tetragonal Ge4SnSeTe4 (space group P4mm) was studied in rev-vdW-DF2, where its density equals 5.804 g/cm³, its mean distance to the nearest neighbour equals 2.866 Å, its lattice constant a equals 3.733 Å, its lattice constant c equals 20.51 Å and its mean distance from the Ge site to its 4 nearest neighbours equals 2.832 Å.
Within GGA-PBE, monoclinic Mg3N2O8 (space group P21/c) is found to have a density of 2.676 g/cm³, a mean distance to the nearest neighbour of 1.533 Å, a lattice constant a of 4.671 Å, a lattice constant b of 8.420 Å, a lattice constant c of 8.591 Å and a β of the conventional cell of 122.8 °.
tetragonal ReMnSr2Sb4 (space group I-4m2) was studied in GGA-PBE, where its density equals 6.971 g/cm³, its mean distance to the nearest neighbour equals 2.957 Å, its lattice constant a equals 4.311 Å, its lattice constant c equals 23.17 Å and its mean distance from the Sb site to its first shell of neighbours equals 3.064 Å.
tetragonal Ga8FeLu2 (space group P4/mmm) was studied in GGA-PBE, where its density equals 8.255 g/cm³, its mean distance to the nearest neighbour equals 2.733 Å, its lattice constant a equals 4.188 Å, its lattice constant c equals 11.05 Å and its mean distance from the Fe site to its 8 nearest neighbours equals 2.461 Å. Experiment gives it a = 4.195, c = 11 Å (Ho2CoGa8 type).
trigonal Cd4Sn2Se3Te3 (space group P3m1) was studied in GGA-PBEsol, where its density equals 5.336 g/cm³, its mean distance to the nearest neighbour equals 2.746 Å, its lattice constant a equals 4.446 Å, its lattice constant c equals 23.76 Å and its mean distance from the Sn site to its 4 nearest neighbours equals 2.989 Å.
LiAgSn2 (space group P-3m1) was studied in GGA-PBE, where its density equals 6.245 g/cm³, its mean distance to the nearest neighbour equals 2.786 Å, its lattice constant a equals 4.447 Å, its lattice constant c equals 5.469 Å and its mean distance from the Ag site to its 8 nearest neighbours equals 2.811 Å.
Within GGA-PBE, cubic Sc2AgAu (space group Fm-3m) is found to have a density of 8.210 g/cm³, a mean distance to the nearest neighbour of 2.960 Å, a lattice constant a of 6.835 Å and a mean distance from the Sc site to its 8 nearest neighbours of 2.960 Å.
CdIBr (space group P4/nmm) was studied in GGA-PBE, where its density equals 5.334 g/cm³, its mean distance to the nearest neighbour equals 3.164 Å, its lattice constant a equals 5.209 Å, its lattice constant c equals 7.324 Å and its mean distance from the Cd site to its 8 nearest neighbours equals 3.185 Å.
Sc2AlSb3 (space group P-6m2) was studied in GGA-PBE, where its density equals 5.266 g/cm³, its mean distance to the nearest neighbour equals 2.925 Å, its lattice constant a equals 4.184 Å, its lattice constant c equals 10.03 Å and its mean distance from the Sb site to its 6 nearest neighbours equals 2.938 Å.
rhombohedral NiPtSi4 (space group R-3m) was studied in GGA-PBEsol, where its density equals 6.951 g/cm³, its mean distance to the nearest neighbour equals 2.364 Å, its lattice constant a equals 3.959 Å, its lattice constant c equals 19.33 Å and its mean distance from the Pt site to its 8 nearest neighbours equals 2.473 Å.
orthorhombic SnCd2Se2Te (space group Imm2) was studied in GGA-PBEsol, where its density equals 6.931 g/cm³, its mean distance to the nearest neighbour equals 2.872 Å, its lattice constant a equals 4.156 Å, its lattice constant b equals 5.855 Å, its lattice constant c equals 12.39 Å and its mean distance from the Cd site to its 6 nearest neighbours equals 2.911 Å.
Fe2P (space group P4/nmm) was studied in GGA-PBE, where its density equals 7.001 g/cm³, its mean distance to the nearest neighbour equals 2.203 Å, its lattice constant a equals 3.451 Å, its lattice constant c equals 5.684 Å and its mean distance from the P site to its 9 nearest neighbours equals 2.361 Å. In experiments on Fe2P (hexagonal, P-62m), the density is 6.8 g/cm³ (298 K).
Within GGA-PBE, tetragonal PtVSr2O6 (space group P4/mmm) is found to have a density of 6.894 g/cm³, a mean distance to the nearest neighbour of 2.105 Å, a lattice constant a of 4.049 Å, a lattice constant c of 7.600 Å and a mean distance from the V site to its 6 nearest neighbours of 1.954 Å.
tetragonal MoTi3CrN5 (space group I4mm) was studied in GGA-PBEsol (remark: not the ground state), where its density equals 6.491 g/cm³, its mean distance to the nearest neighbour equals 2.056 Å, its lattice constant a equals 2.964 Å, its lattice constant c equals 21.06 Å and its mean distance from the Mo site to its 6 nearest neighbours equals 2.119 Å.
monoclinic SnGe4Se5 (space group Cm) was studied in GGA-PBEsol, where its density equals 5.852 g/cm³, its mean distance to the nearest neighbour equals 2.680 Å, its lattice constant a equals 6.887 Å, its lattice constant b equals 19.92 Å, its lattice constant c equals 4.028 Å and its β of the conventional cell equals 124.3 °.
Within GGA-PBEsol, rhombohedral Ca10As5ClBr4 (space group R-3m) is found to have a density of 3.463 g/cm³, a mean distance to the nearest neighbour of 2.937 Å, a lattice constant a of 4.261 Å, a lattice constant c of 103.4 Å and a mean distance from the Ca site to its 6 nearest neighbours of 3.012 Å.